DFT results

| crystal | symmetry | system | method | result |
|---|---|---|---|---|
| D022 tantalum trialuminide | - | partner: Mg(0001), face: (0 0 1) | r2SCAN+rVV10 | interfacial adhesion work W$_{adh}$ with Mg(0001) at the r²SCAN+rVV10 level 2.24 J/m^2; ratio of work of adhesion to work of cohesion for the interface with Mg(0001) (DFT, r2SCAN+rVV10) 1.58 |
| Ba$_{3}$LaN$_{2}$Br | R3m | partner: Mg(0001) | r2SCAN+rVV10 | interfacial adhesion work W$_{adh}$ with Mg(0001) at the r²SCAN+rVV10 level 1.33 J/m^2 |
| YNi2Si2 | I4/mmm | partner: Mg(0001), face: (1 1 0) | r2SCAN+rVV10 | interfacial adhesion work W$_{adh}$ with Mg(0001) at the r²SCAN+rVV10 level 3.03 J/m^2; ratio of work of adhesion to work of cohesion for the interface with Mg(0001) (DFT, r2SCAN+rVV10) 2.14 |
| Nd$_{2}$PtAl$_{3}$ | R$\bar{3}$m | partner: Mg(0001) | r2SCAN+rVV10 | interfacial adhesion work W$_{adh}$ with Mg(0001) at the r²SCAN+rVV10 level 2.22 J/m^2; ratio of work of adhesion to work of cohesion for the interface with Mg(0001) (DFT, r2SCAN+rVV10) 1.57 |
| Ta6C2N | P-31m | partner: Mg(0001) | r2SCAN+rVV10 | interfacial adhesion work W$_{adh}$ with Mg(0001) at the r²SCAN+rVV10 level 3.31 J/m^2 |
| Y$_{3}$Co$_{2}$Te$_{2}$ | P$\bar{3}$m1 | partner: Mg(0001) | r2SCAN+rVV10 | interfacial adhesion work W$_{adh}$ with Mg(0001) at the r²SCAN+rVV10 level 1.41 J/m^2 |
| V$_{6}$CN$_{2}$ | P312 | partner: Mg(0001) | r2SCAN+rVV10 | interfacial adhesion work W$_{adh}$ with Mg(0001) at the r²SCAN+rVV10 level 3.01 J/m^2; ratio of work of adhesion to work of cohesion for the interface with Mg(0001) (DFT, r2SCAN+rVV10) 2.13 |
| ErAl3 | Pm-3m | partner: Mg(0001) | r2SCAN+rVV10 | interfacial adhesion work W$_{adh}$ with Mg(0001) at the r²SCAN+rVV10 level 1.93 J/m^2 |
| Zr$_{2}$Ti$_{2}$Cu$_{2}$O | I4/mmm | partner: Mg(0001) | r2SCAN+rVV10 | interfacial adhesion work W$_{adh}$ with Mg(0001) at the r²SCAN+rVV10 level 2.01 J/m^2; ratio of work of adhesion to work of cohesion for the interface with Mg(0001) (DFT, r2SCAN+rVV10) 1.42; Mg(0001) interface energy σ$_{int}$ from r2SCAN+rVV10 0.51 J/m^2 |
| Mg$_{2}$Zr$_{2}$N | P$\bar{3}$m1 | - | r2SCAN+rVV10 | interfacial adhesion work W$_{adh}$ with Mg(0001) at the r²SCAN+rVV10 level 1.66 J/m^2 |
| Ti$_{4}$Ni$_{2}$O | R3m | partner: Mg(0001), face: (0 0 1) | r2SCAN+rVV10 | interfacial adhesion work W$_{adh}$ with Mg(0001) at the r²SCAN+rVV10 level 2.98 J/m^2 |